First-principles data

The (151) surface of YCuGaSi (Cmcm) was studied in r²SCAN, where its surface energy γ equals 1.5 J/m².
a ZnCu₁₄Si₄(112) slab (I4̄2d, No. 122) was studied in r²SCAN, where its surface energy γ equals 1.5 J/m².